| crystal | space group | functional | result |
|---|---|---|---|
| GeLaPd₃ | Imma, orthorhombic | PET-OMat-S (machine-learned potential) | isotropic shear modulus μ (Hill approximation) 24.46 GPa; E_Hill 67.19 GPa; ν_H 0.373; speed of sound (longitudinal, polycrystalline) 3.748 km/s; v_t (polycrystal) 1.685 km/s; Debye temperature from elastic wave velocities 206.9 K |
| HfLiRh₄Zn₂ | P4/mmm, tetragonal | r2SCAN meta-GGA | density 10.74 g cm⁻³; ⟨d_NN⟩ 2.619 angstrom; lattice parameter a 4.312 angstrom; unit-cell edge length c 6.054 angstrom; average distance from the Li site to its 14 nearest neighbors 2.827 angstrom |
| Be₇HgS₆Se₂ | P3m1, trigonal | SOGGA11-X | calculated bandgap 3.94 eV |
| HfPtS₆V | P312, trigonal | sX-LDA | net magnetic moment μ 0.12 μ_B/atom |